Calculated properties

## slab model of the monoclinic HfO2 (-111) surface (P21/c, free-standing, 6 cation layers), with 2 H2O taken up on each face, doped with 1 Ti for Hf per 44 Å² cell, dopants in the outermost cation layer
r²SCAN+rVV10 results
remark: not checked against measurements
mean effective co-ordination number of titanium: 4.9
average nearest-neighbor bond length of Ti: 1.966 Å
average q_Bader(Ti): 2.33 e
average bond vector change in regions remote from the dopants: 0.00 Å